Simulation summary

compound	symmetry	method	result
NaTl2GaSb2	Ibam	r2SCAN+rVV10	integrated solar absorptance A<sub>sol</sub> of an optically flat surface 49 %; Q<sub>LSP</sub> (−ε′/ε″) at 555 nm 0.00; reflectivity at 555 nm 54 %; luminous transmittance in daylight (10 nm film) 15 %; difference in reflectivity between polarization directions at a wavelength of 555 nm 5 points; ratio of the second-largest to the largest principal plasma energy 0.96
ThCoP	P-6m2	r2SCAN	integrated solar absorptance A<sub>sol</sub> of an optically flat surface 50 %; Q<sub>LSP</sub> (−ε′/ε″) at 633 nm 0.00; reflectivity at 633 nm 42 %
MoS<sub>4</sub>	R-3	r2SCAN	integrated solar absorptance A<sub>sol</sub> of an optically flat surface 69 %; luminous transmittance in daylight (200 nm film) 3 %; ratio of the second-largest to the largest principal plasma energy 1; reflectivity at 555 nm 16 %; Q<sub>LSP</sub> (−ε′/ε″) at 555 nm 0.00; difference in reflectivity between polarization directions at a wavelength of 555 nm 2 points
TiReMn	P-3m1	r2SCAN	integrated solar absorptance A<sub>sol</sub> of an optically flat surface 38 %; Q<sub>LSP</sub> (−ε′/ε″) at 633 nm 0.00; reflectivity at 633 nm 65 %; luminous transmittance in daylight (10 nm film) 11 %; difference in reflectivity between polarization directions at a wavelength of 633 nm 3 points; mean interband contribution to Im ε between 800 and 2500 nm 33.9
Zr2NBr2	P-3m1	r2SCAN	integrated solar absorptance A<sub>sol</sub> of an optically flat surface 55 %; Q<sub>LSP</sub> (−ε′/ε″) at 633 nm 0.00; reflectivity at 633 nm 42 %; luminous transmittance in daylight (10 nm film) 59 %
L21 ScPd<sub>2</sub>Al	-	r2SCAN	integrated solar absorptance A<sub>sol</sub> of an optically flat surface 38 %; Q<sub>LSP</sub> (−ε′/ε″) at 633 nm 1.00; reflectivity at 633 nm 61 %; luminous transmittance in daylight (10 nm film) 55 %
B2 YCd	-	r2SCAN	integrated solar absorptance A<sub>sol</sub> of an optically flat surface 48 %; Q<sub>LSP</sub> (−ε′/ε″) at 555 nm 0.00; reflectivity at 555 nm 48 %; luminous transmittance in daylight (10 nm film) 29 %; difference in reflectivity between polarization directions at a wavelength of 555 nm 0 points; ratio of the second-largest to the largest principal plasma energy 1
Ba6Ge	P-31m	r2SCAN	integrated solar absorptance A<sub>sol</sub> of an optically flat surface 54 %; Q<sub>LSP</sub> (−ε′/ε″) at 555 nm 0.33; reflectivity at 555 nm 46 %; luminous transmittance in daylight (10 nm film) 48 %; difference in reflectivity between polarization directions at a wavelength of 555 nm 3 points; ratio of the second-largest to the largest principal plasma energy 0.77
C14 Laves phase ZrTc<sub>2</sub>	-	r2SCAN	integrated solar absorptance A<sub>sol</sub> of an optically flat surface 34 %; Q<sub>LSP</sub> (−ε′/ε″) at 633 nm 0.26; reflectivity at 633 nm 67 %; luminous transmittance in daylight (10 nm film) 14 %; difference in reflectivity between polarization directions at a wavelength of 633 nm 6 points; mean interband contribution to Im ε between 800 and 2500 nm 62.0
Ag<sub>4</sub>CoScO<sub>4</sub>	P2/m	r2SCAN	integrated solar absorptance A<sub>sol</sub> of an optically flat surface 64 %; Q<sub>LSP</sub> (−ε′/ε″) at 633 nm 0.00; reflectivity at 633 nm 25 %; luminous transmittance in daylight (10 nm film) 57 %; difference in reflectivity between polarization directions at a wavelength of 633 nm 16 points; ratio of the second-largest to the largest principal plasma energy 0.93
NbGeSb	P4/nmm	r2SCAN	integrated solar absorptance A<sub>sol</sub> of an optically flat surface 51 %; Q<sub>LSP</sub> (−ε′/ε″) at 300 nm 0.00; reflectivity at 300 nm 53 %; luminous transmittance in daylight (10 nm film) 18 %
nickeline (NiAs)	-	r2SCAN	integrated solar absorptance A<sub>sol</sub> of an optically flat surface 33 %; Q<sub>LSP</sub> (−ε′/ε″) at 633 nm 0.69; reflectivity at 633 nm 67 %; luminous transmittance in daylight (10 nm film) 32 %; difference in reflectivity between polarization directions at a wavelength of 633 nm 1 points; mean interband contribution to Im ε between 800 and 2500 nm 34.3
MAX-phase Ti<sub>2</sub>GaN	-	r2SCAN+rVV10	integrated solar absorptance A<sub>sol</sub> of an optically flat surface 45 %; Q<sub>LSP</sub> (−ε′/ε″) at 1550 nm 0.00; reflectivity at 1550 nm 60 %; luminous transmittance in daylight (10 nm film) 19 %; difference in reflectivity between polarization directions at a wavelength of 1550 nm 3 points; ratio of the second-largest to the largest principal plasma energy 1
BaPt2	Fd-3m	r2SCAN	integrated solar absorptance A<sub>sol</sub> of an optically flat surface 47 %; Q<sub>LSP</sub> (−ε′/ε″) at 633 nm 0.00; reflectivity at 633 nm 57 %; luminous transmittance in daylight (10 nm film) 19 %; difference in reflectivity between polarization directions at a wavelength of 633 nm 0 points; ratio of the second-largest to the largest principal plasma energy 1
Hf<sub>2</sub>S	P6<sub>3</sub>/mmc	r2SCAN+rVV10	integrated solar absorptance A<sub>sol</sub> of an optically flat surface 53 %; Q<sub>LSP</sub> (−ε′/ε″) at 633 nm 0.00; reflectivity at 633 nm 51 %; luminous transmittance in daylight (10 nm film) 25 %; difference in reflectivity between polarization directions at a wavelength of 633 nm 14 points
SrBiAs	P21/m	r2SCAN	integrated solar absorptance A<sub>sol</sub> of an optically flat surface 41 %; Q<sub>LSP</sub> (−ε′/ε″) at 633 nm 1.18; reflectivity at 633 nm 63 %; luminous transmittance in daylight (10 nm film) 61 %